Computed values

- w-ZnO with 4.17% Zr and 4.17% compensating vacancies on the cation sublattice, relaxed lattice parameters and positions (zero stress), one Zn$_{44}$Zr$_2$O$_{48}$ SQS, no configurational averaging: HSE06 (remark: this method missed its lab check) calculated E$_g$ (counting any defect levels) 2.2 eV
- otherwise H-covered Si(001)-2×1, gain peak (mostly the symmetric B-H stretch of BH2 bonded to two Si) in the infrared difference spectrum (after less before, reacting groups only, field normal to the surface, 20 cm-1 line width) of the step BH3(g) → BH2* + H* (at neighbouring atoms of two dimers in one row (bare Si and bare Si)), 2.4 nm² cell: r2SCAN+rVV10 (remark: not checked against measurements; the product may have lower forms) IR intensity increase ΔI per cell, as one line of the same peak height 5.3 km/mol
- H-terminated diamond(110), reaction NH2(g) + H* → NH3(g) (abstraction by a radical) at a surface C atom, cell cross-section 1.07 nm² parallel to the surface: HSE06-D3(BJ)//r2SCAN+rVV10 (remark: not checked against measurements) adsorption energy of the reactant before it reacts (negative values mean binding) -0.15 eV, E$_{rxn}$ (separated products vs. separated reactants) -0.59 eV, reaction energy ΔE, separated reactants → adsorbed products (before desorption) -0.81 eV, desorption energy of the gas-phase product 0.23 eV
- freestanding (101)-oriented nonpolar Pbcn Hf$_{0.5}$Zr$_{0.5}$O$_2$ thin film with a thickness of 8 cation layers, Miller indices referred to a 4.9 × 5.7 × 5.2 Å cell, alternating Hf and Zr planes, 2 H$_2$O adsorbed per 41 Å² cell on each surface: r2SCAN+rVV10 (remark: not checked against measurements; it may have no barrier to the lower form; sensitive to the arrangement of H; only metastable) separation of cation layers 1 and 2 (layer 1 at the face with the higher vacuum level) 1.594 Å, separation of cation layers 2 and 3 (layer 1 at the face with the higher vacuum level) 1.903 Å, separation of cation layers 3 and 4 (layer 1 at the face with the higher vacuum level) 1.745 Å, separation of cation layers 4 and 5 (layer 1 at the face with the higher vacuum level) 1.810 Å, separation of cation layers 5 and 6 (layer 1 at the face with the higher vacuum level) 1.758 Å, separation of cation layers 6 and 7 (layer 1 at the face with the higher vacuum level) 1.876 Å
- amorphous phase of HfSiO$_4$, reaction Si-O + NH3 → Si-NH2 + H-O of one molecule with one Si-O bond, prior to reaction, with the molecule alongside one representative 1.59 Å bond between the attacked Si, bound to 4 O, and the leaving O, bridging 1 Si and 1 Hf at 157°: r2SCAN+rVV10 (remark: a learned potential made the glass; other bonds change too) leaving-group distance d(Si–O_lg) at the attacked Si 1.59 Å, separation between the Si under attack and the incoming molecule's N 3.84 Å, separation of the migrating hydrogen from the molecule-derived nitrogen 1.02 Å, interatomic distance between the departing O and the migrating H 3.09 Å
- the reaction MoBr3* → MoBr2* + Br* on Si-terminated hexagonal MoSi2(10-11): r2SCAN+rVV10//rev-vdW-DF2 (remark: the same calculation in rev-vdW-DF2 missed its lab check; the surface itself rearranges) activation energy from the adsorbed reactant 0.39 eV
- gas-phase abstraction from Ta(CH$_3$)$_3$Cl$_2$ by CH$_3$ to form Ta(CH$_3$)$_3$Cl and CH$_3$Cl: ωB97X-D3(BJ) entropy change from separated reactants to the transition state on the doublet potential energy surface at 298 K and 1 bar -122.3 J/(mol K), ΔZPVE from the separated reactants to the doublet TS 12.5 kJ mol⁻¹
- cyclo[C(CH$_2$CH$_3$)CH$_2$CH$_2$CH$_2$CH]* → cyclo[C(CH$_2$CH$_3$)CH$_2$CH$_2$CHCH]* + H* on Al/Ru-terminated RuAl(110): optB88-vdW//rev-vdW-DF2 (remark: not checked against measurements) ΔE$_{rxn}$ (species adsorbed separately) -0.29 eV
- Te-doped InGaZnO$_4$ (R3m, 11.1% of In sites substituted, 1.4×10²¹ cm⁻³), Ga and Zn on separate crystal planes, periodically arranged neutral dopants, cell fixed to the undoped r2SCAN one, site point group m, spin-orbit interaction omitted: HSE06 on r2SCAN geometries (remark: not checked against measurements; another form is close in energy, and other methods may prefer it) shift of the valence band maximum on doping, referenced to the host atomic cores 0.018 eV, band-unfolding weight of the VBM state 99 %, tellurium character of the valence band edge 0.0 %, shift of the conduction band minimum on doping, referenced to the host atomic cores 0.153 eV, CBM spectral weight 77 %, fraction of the conduction band edge state on tellurium 7.1 %
- trigonal Ni$_2$Al$_3$ in P$\bar{3}$m1, vacancy-mediated migration of Mg, initial Mg substitution on the Ni sublattice with an Ni vacancy, most stable pair places Mg on an Al site, chemical-potential bounds set by the pure elements or zero vacancy formation energy, no other compounds considered: r2SCAN (remark: this method missed its lab check; an upper bound; diffusion in real samples may be far faster) activation energy of diffusion with equilibrium vacancies, Ni-rich 4.03 eV, activation energy of diffusion with equilibrium vacancies, Al-rich 2.43 eV
- wurtzite GaN in P6$_3$mc, K$_\text{Ga}$ center, total magnetic moment 1 μB for q = +1 and 2 μB for q = 0: HSE06 (remark: the spin is unsure; may be a broken-symmetry spin state; the carrier's state changes on the way, so the curve is extrapolated; the carrier changes its orbital on the way; from an extrapolated curve; such barriers missed their lab check, and real ones can be far lower) E$_b$,n (classical, CC diagram, q = +1 before capture) 1.45 eV
- transition state of the gas-phase protolysis MgCp2 + CH3OH → Mg(CH3O)Cp + CpH, S = 0 pathway: ωB97X-D3(BJ) imag. freq. (abs. value) 723 cm-1, sum of Hirshfeld charges on the atoms of the first reactant 0.18 e
- manganese at the coincidence interface joining Rh(111) to bcc Ta(110), one solute per 0.75 nm² of interface, lattice-matched at 6:5 surface cells with a 19.5° twist, mismatch strain of -0.4% and -2.4% taken up by Ta: PBEsol (remark: not checked against measurements; an idealized interface, with no sites tried inside the Ta) lowest segregation energy, referenced to a substitutional site in bulk Rh (negative values favour segregation) -0.02 eV
- hexagonal NbN in P$\bar{6}$m2, vacancy-mediated migration of Cd, substitutional on the N site, paired with V_N: r2SCAN (remark: a structure wasn't relaxed in its final electronic state) QTAIM (Bader) net atomic charge of Cd at the saddle point -0.39 e, transition-state cadmium magnetic moment 0 μB, saddle-point relaxation volume 19.9 Å^3, shortest Cd-N interatomic distance at the saddle point 2.15 Å, shortest Cd-Nb interatomic distance at the saddle point 2.39 Å
- Hf diffusion in bulk hcp Ru: RPBE (remark: the same calculation in r2SCAN missed its lab check) migration energy of the Hf–vacancy pair on Ru sites 2.16 eV
- thermal-mode ALD Co on Co(0001) (precursor: Co(CO)$_3$(NO), co-reactant: N$_2$O), doses: 10 Pa for 2 s then 100 Pa for 10 s, with 5 s purges: a mean-field microkinetic model on optB88-vdW//rev-vdW-DF2 (worse than guessing on published processes) (remark: this model missed its lab check; the model has no sink for the precursor's carbon, so any that stays limits growth; unlimited, CVD-like growth from an endless supply of gas, with solid CoN (which is unstable to its elements at 300 °C, and so stands for an impure film) favoured) net per-cycle Co growth at 200 °C 190 atoms/nm², net per-cycle Co growth at 300 °C 27000 atoms/nm², net per-cycle Co growth at 400 °C 150000 atoms/nm²
- an O vacancy with added H near the interface of amorphous HfO2 on amorphous Al2O3, 0.1 Å into the amorphous Al2O3 from interface 1: HISS (remark: one site in one model; the glass itself may hold the carrier; the same calculation in HSE06 missed its lab check) (+1/-1) charge transition level above the VBM of amorphous HfO$_2$ 5.81 eV
- cubic GaAs, (H$_\text{i}$ + Ga$_\text{As}$) complex, charge -1, atom: As with 4 Ga at 2.42 to 2.45 Å, 3.9 Å from the defect: r2SCAN ground-state Bader charge of As -0.67 e, As Bader charge variation ΔQ with respect to the perfect lattice 0.00 e
- hexagonal La$_2$O$_3$ in P$\bar{3}$m1, (N$_\text{O}$ + Hf$_\text{La}$) complex, global-minimum configuration found for each charge state: DD-r2SCAN (remark: the supercell may bias an open shell's anisotropy; not checked against measurements) strain derivative of the defect formation energy, dE_f/dε, for biaxial tension in the (001) plane, q = -1, E$_F$ at the VBM -4 meV/%, rate of change of the formation energy with uniaxial-stress tensile strain along [100], q = -1, Fermi energy at the valence band edge, lowest value over orientations -67 meV/%, formation energy change per unit tensile strain under [100] uniaxial stress, highest value over orientations, q = -1, E$_F$ at the valence band maximum 33 meV/%
- amorphous oxide with a metal composition of In:Ga:Zn = 1:2:1, Zn atom (bonded to 4 O; 3.80 Å from the defect) at an O vacancy holding one H (charge -1; as H on metal; the missing O was bonded to 1 In, 1 Ga and 1 Zn; nearest metals Ga at 1.6 Å, Zn at 1.7 Å, In at 2.5 Å, Zn at 3.2 Å and Ga at 3.2 Å): r2SCAN (remark: such values missed their lab check; a learned potential made the glass; metals trap two of the electrons, and in HSE06 such forms are almost never as stable as charge +1; the sign means little, as η is near 1) ⁶⁷Zn quadrupolar coupling constant C_Q 30.7 MHz, η (EFG) 0.93
- gaseous Sc(iPr)Cl2, name: dichloro(isopropyl)scandium: ωB97M-V without VV10//ωB97X-D3(BJ) total dipole moment 3.25 D
- Ru2Al3 in I4/mmm, Li migration by the vacancy mechanism, on Ru's site, paired with a vacancy of Ru, rich limits set by the pure elements or spontaneous vacancies, ignoring other compounds: r2SCAN (remark: this method missed its lab check; an upper bound; diffusion in real samples may be far faster) activation energy of diffusion with equilibrium vacancies, Ru-rich 5.53 eV, activation energy of diffusion with equilibrium vacancies, Al-rich 3.62 eV
- (101) surface of α-cristobalite SiO$_2$ with a single-silanol density of 4.9 nm⁻², O atom (in C10H10O3Y; bonded to O and C; one of 2 alike) of the adsorbed product of the step O-Y(C5H5)2* + O3 → O-Y(C5H5)(C5H5O3)* (earlier: YCp3 binds at O-H and loses Cp as CpH), surface concentration Γ = 0.61 nm⁻²: PBEsol ΔSCF on r2SCAN+rVV10 geometries (remark: its lab check passed, but had no case like this; the product may have lower forms; less sure, as electrons probably drifted into a level that the hole pulls down) O 1s BE (vs. E$_{vac}$ of the adsorbate-free surface, one-point calibration to experiment) 538.84 eV, O 1s binding energy shift relative to the substrate peak 0.90 eV
- β-Si3N4(0001) with 6.0 NH2 and 6.0 NH per nm², band of the rock of CH2 bonded to C and N (mixed with the rock of CH3 bonded to C; the lower in wavenumber of 2 such; one mode per cell) at the reacting site after the step N-Hf(NH2)(NEtMe)2* + NH3 → N-Hf(NH2)2(NEtMe)* + HNEtMe (earlier: Hf(NEtMe)4 binds at N-H and loses NEtMe as HNEtMe, then NH3 replaces the grafted group's NEtMe with NH2, releasing HNEtMe), 1.5 nm² cell: rev-vdW-DF2 (remark: not checked against measurements; the product may have lower forms) infrared band strength per cell for out-of-plane polarisation 0.0 km/mol